First-principles data

Calculations on the (105) surface of Fe3Pd2 in I4/mmm with DFT-r2SCAN yield a WF of 4.64 eV.
Calculations on Hf3Te2 in I4/mmm with optB86b-vdW yield a formation enthalpy of -0.61 eV per atom.
Calculations on arsenopyrite-type FeAsTe with DFT-r2SCAN yield a density of 7.98 g/cc, an energy relative to the most stable decomposition products of -4 meV/atom and a cohesion energy of 3.38 eV per atom. Experimentally, it has a density of 7.98 g/cm³ (arsenopyrite type, 298 K, X-ray density).
With the study of doping limits (r²SCAN, against HSE06's band edges), we obtain for MgZnGe2P4 in I-4, no. 82 an n-type dopability limit below the conduction-band minimum (CBM) of 0.34 eV, a p-type doping limit above the VBM of 0.49 eV and a larger of the n-type and p-type doping limits of 0.49 eV.
With r²SCAN+rVV10, we obtain for CaCTeO5 in Pbca, no. 61 a net magnetic moment μ of 0.00 μ_B/atom.
Calculations on AgZnInTe3 in Cm, no. 8 with DFT-r2SCAN yield an average volume per atom of 32.1 A^3/atom.
With r²SCAN+rVV10, we obtain for Zn4Se3S in R3m, no. 160 (remark: no self-trapped carrier was found) a self-trapped hole (STH) binding energy of 0.00 eV.
With r²SCAN+rVV10, we obtain for 2H-CdI2 in P-3m1 an electron DOS mass of 1.93 m_0, a m*_DOS,h of 5.07 m_0, a minimum CB to CB+1 separation ΔE_min around the CBM of 2.52 eV, an electron effective mass in the lightest direction of 0.43 m_0, a largest principal value of the conduction-band effective mass tensor of 1.08 m_0 and an energy separation between the CBM and the opposite-spin conduction band edge of 0.00 eV.
Calculations on 12R-Ba4CeMn3O12 with r²SCAN+U yield a bulk modulus B_0 of 124 GPa.
Calculations on RbSH in P2_1/m, no. 11 with r²SCAN+rVV10 yield a depth of the in-gap state of the self-trapped hole of 2.31 eV and a self-trapped hole (STH) binding energy of 0.65 eV.
Calculations on MgNbFe4 in F-43m, no. 216 with DFT-r2SCAN yield an elongation of the equilibrium crystal shape of 1, a flatness of the Wulff construction of 1, a weighted surface energy γ̄ (Wulff shape) of 2.19 J/m^2, a formation energy of a 5 nm nanoparticle of 0.251 eV per atom and an equilibrium morphology sphericity of 0.97.
With DFT-r2SCAN, we obtain for MgF2 in Pbca a bulk modulus B_0 of 97 GPa. Experiment gives MgF2 (rutile, P42/mnm) a bulk modulus of 99.57 GPa (polycrystal, 298 K, isothermal, ultrasonic pulse).
With DFT-r2SCAN, we obtain for Mn3Co4Ge in I4/mmm, no. 139 a lowest formation energy of an A_B + B_A antisite defect pair of -0.19 eV.
With TASK, we obtain for CuBSeS in Cc, no. 9 a calculated E_g^dir − E_g (TASK) of 0.00 eV.
With DFT-r2SCAN, we obtain for CaPo in Fm-3m, no. 225 a net magnetic moment μ of 0.00 μ_B/atom.
With DFT-HSE06, we obtain for langasite-type Ca3Ga3NbSi2O14 (remark: without LO-TO splitting) an ω_max(Γ) of 1006 1/cm.